scalar-relativistic LDA predicts that the Cs–W pair (neutral atoms, isolated) (lowest potential curve found, separated-atom asymptote set to zero) (remark: not checked against measurements) has an interaction energy (0.4 Å apart) of 8591.8 eV, an interaction energy (0.45 Å apart) of 5943.2 eV, an interaction energy (0.5 Å apart) of 4256.5 eV, an interaction energy (0.6 Å apart) of 2341.9 eV, an interaction energy (0.7 Å apart) of 1344.9 eV and an interaction energy (0.8 Å apart) of 798.4 eV. scalar-relativistic PBE0 predicts that the Si–Pt pair (neutral atoms, isolated) (lowest potential curve found, separated-atom asymptote set to zero) (remark: not checked against measurements; lacks spin-orbit coupling, which matters here) has an interaction energy (0.9 Å apart) of 194.4 eV, an interaction energy (1 Å apart) of 120.0 eV, an interaction energy (1.1 Å apart) of 73.48 eV, an interaction energy (1.2 Å apart) of 44.29 eV, an interaction energy (1.3 Å apart) of 25.51 eV and an interaction energy (1.4 Å apart) of 13.56 eV.